Calculated properties

RbOsF6 (space group R-3m) by HSE06+SOC → magnetization M 0.36 μ_B/atom
NdRhIn2 (space group Cmcm) by r²SCAN+SOC → magnetization M 0.82 μ_B/atom